## amorphous Al2O3 on amorphous InGa3Zn2O8, mean line of the regular Zn atoms inside the amorphous InGa3Zn2O8 in a stack
HSE06 ΔSCF results
remark: one small model of the interface
Zn 2p3/2 BE vs. amorphous InGa3Zn2O8 VBM (calibrated to one measured line): 1019.13 eV

## bare amorphous InGaZnO4, surface Zn atom (bonded to 3 O, and to N of the adsorbate; 1.5 Å below the adsorbate-free surface's top heavy atom) beside intact adsorbed SiH3(NMe2), coverage 0.86 per nm²
r²SCAN ΔSCF on r²SCAN+rVV10 geometries results
remark: its lab check passed, but had no case like this; one small patch, and a learned potential made the glass; its calibration, in a metal, may not carry over; at best metastable, as a reacted form is lower
Zn 2p3/2 core ionization energy (relative to the vacuum level of the surface with no adsorbate, calibrated using one experimental peak): 1027.32 eV

## hydroxylated wz-ZnO(0001) (5.6 μ-OH nm⁻²), surface Zn atom (bonded to 3 O, and to O of the adsorbate; 1.4 Å below the adsorbate-free surface's top heavy atom) beside the adsorbed product of the step O-InMe2* + H2O → O-InMe(OH)* + CH4 (earlier: InMe3 binds at O-H and loses Me as CH4), at a coverage of 0.92/nm²
HSE06 ΔSCF on r²SCAN+rVV10 geometries results
remark: its lab check passed, but had no case like this; the slab has an unscreened polarization field; the slab's own field lowers the top's lines by roughly 0.2 eV against the substrate's; its calibration, in a metal, may not carry over; the product may have lower forms
Zn 2p3/2 core ionization energy (relative to the vacuum level of the surface with no adsorbate, calibrated using one experimental peak): 1024.04 eV

## gaseous zinc dichloride (ZnCl2), Zn atom (bonded to 2 Cl), isolated, in vacuum
HSE06 ΔSCF on r²SCAN+rVV10 geometries results
remark: its lab check passed, but lacked some of these elements; its calibration, in a metal, may not carry over
binding energy Eb of the zinc 2p3/2 level with respect to the vacuum level on a scale anchored to one measured peak: 1030.82 eV

## (0001) face of beta-Si3N4 bearing 6.0 NH2 and 6.0 NH species per square nanometre, Zn atom (in C2H5Zn; bonded to C, and to 2 N of the surface) of the adsorbed product of the step N-H* + ZnEt2 → N-ZnEt* + C2H6, at a coverage of 0.67/nm²
PBEsol ΔSCF on r²SCAN+rVV10 geometries results
remark: its lab check passed, but had no case like this; its calibration, in a metal, may not carry over; the product may have lower forms
Zn 2p3/2 core ionization energy (relative to the vacuum level of the surface with no adsorbate, calibrated using one experimental peak): 1025.26 eV

## bare NiSi(010), in the setting Pnma, whose b is the shortest axis, Zn atom (in CH3Zn; bonded to C, and to 2 Si and 2 Ni of the surface) of reacted ZnMe2 (split into CH3Zn (on Ni and Si) and CH3 (on Si)), coverage 0.89 per nm²
RPBE ΔSCF on r²SCAN+rVV10 geometries results
remark: its lab check passed, but had no case like this; the thin slab distorts; the surface is metastable, as it has a lower form; its calibration, in a metal, may not carry over; other products may be lower
Zn 2p3/2 XPS peak position on a Fermi-referenced binding-energy scale calibrated with one measured line: 1021.26 eV

## clean Ir(111), Zn atom (bonded to 3 Ir of the surface) of the adsorbed product of the step ZnEt* → Zn* + Et* (earlier: ZnEt2 dissociates at its bond to Et), at a coverage of 0.98/nm²
PBEsol ΔSCF on r²SCAN+rVV10 geometries results
remark: its lab check passed, but had no case like this; its calibration, in a metal, may not carry over; the product may have lower forms
Zn 2p3/2 XPS peak position on a Fermi-referenced binding-energy scale calibrated with one measured line: 1021.10 eV

## bare zinc-blende ZnS(110)
PBEsol ΔSCF on r²SCAN+rVV10 geometries results
remark: its lab check passed, but had no case like this; its calibration, in a metal, may not carry over
Zn 2p3/2 core-electron binding energy (CEBE) in the slab interior at ~4 Å depth, referred to vacuum and anchored to one measured line: 1027.20 eV